Computed values

- conversion of adsorbed CH3OH to adsorbed CH3O plus adsorbed hydrogen on Ir(211) covered beforehand by 1.6 hfac per nm², 1.82 nm² cell, hfac: hexafluoroacetylacetonate: optB88-vdW//rev-vdW-DF2 (remark: the same calculation in rev-vdW-DF2 missed its lab check on clean surfaces' barriers; the clean surface's cell may differ in width) coverage-induced shift of the transition-state energy from its clean-surface value, both relative to the gas phase -0.27 eV
- reaction SiH3Cl* → SiH2Cl* + H* on Si-terminated tetragonal MoSi2(112) precovered with 3.6 (Cp) per nm², in-plane cell area 1.65 nm²: rev-vdW-DF2 (remark: this method missed its lab check on clean surfaces' barriers; the layer rearranges into a higher form than its reference, and a lower one may exist; the search may have missed a lower arrangement of the layer; the clean surface's cell may differ in width; it binds differently on the clean surface) coverage-induced shift of the transition-state energy from its clean-surface value, both relative to the gas phase 0.58 eV
- reaction Al(CH3)3* → Al(CH3)2* + CH3* on Al-terminated RuAl(100) precovered with 1.9 dmbd per nm², 1.61 nm² cell, dmbd: 2,3-dimethylbutadiene: RPBE//rev-vdW-DF2 (remark: the clean surface's cell may differ in width) coverage-induced shift of the transition-state energy from its clean-surface value, both relative to the gas phase 0.83 eV
- decomposition of surface-bound CH3CH2I to surface-bound CH2CH2I and H on Ru(0001) with 9.8 coadsorbed O atoms per nm², in-plane cell area 1.02 nm²: r²SCAN+rVV10//rev-vdW-DF2 (remark: the same calculation in rev-vdW-DF2 missed its lab check on clean surfaces' barriers; the barrier may be too high, as the path starts above the reactants' lowest state; the clean surface's value is doubtful) coverage-induced shift of the transition-state energy from its clean-surface value, both relative to the gas phase 1.23 eV
- reaction H2* + Cl* → HCl* + H* on Al-terminated Al3Ta(110) precovered with 8.6 Cl per nm², in-plane cell area 1.4 nm²: optB88-vdW//rev-vdW-DF2 (remark: the same calculation in rev-vdW-DF2 missed its lab check on clean surfaces' barriers; the layer has a lower arrangement that the search missed; the surface itself rearranges; may include a further rebuilding of the surface) coverage-induced shift of the transition-state energy from its clean-surface value, both relative to the gas phase 1.05 eV
- reaction MoH2Cp2* → MoHCp2* + H* on Mo(110) precovered with 4.6 H per nm², in-plane cell area 1.75 nm²: optB88-vdW//rev-vdW-DF2 (remark: the same calculation in rev-vdW-DF2 missed its lab check on clean surfaces' barriers) coverage-induced shift of the transition-state energy from its clean-surface value, both relative to the gas phase 0.13 eV
- O loss from adsorbed N2O to give N2* and O* on Rh(111) after preadsorption of 1.9 C5H5 per nm², in-plane cell area 1.57 nm²: rev-vdW-DF2 (remark: this method missed its lab check on clean surfaces' barriers; the clean surface's cell may differ in width) coverage-induced shift of the transition-state energy from its clean-surface value, both relative to the gas phase -0.30 eV
- reaction Al(CH3)3* → Al(CH3)2* + CH3* on Al-terminated γ-TiAl(110) precovered with 4.4 N(CH3)2 per nm², in-plane cell area 1.37 nm²: r²SCAN+rVV10//rev-vdW-DF2 (remark: the same calculation in rev-vdW-DF2 missed its lab check on clean surfaces' barriers; the saddle has no imaginary mode on a rigid slab; the layer rearranges into a higher form than its reference, and a lower one may exist; the slab's lower magnetic state isn't used; it binds differently on the clean surface) coverage-induced shift of the transition-state energy from its clean-surface value, both relative to the gas phase 1.97 eV